Computed values

Calculations on PrMg2Ni9 (R-3m) with DFT-r2SCAN yield a shear elastic modulus of 67.5 GPa, a modulus of elasticity of 175 GPa, a negative ratio of transverse to axial strain of 0.30, a volumetric mass density of 7.45 g/cm3, a bulk modulus (K) of 143 GPa and a universal elastic anisotropy index of 0.21.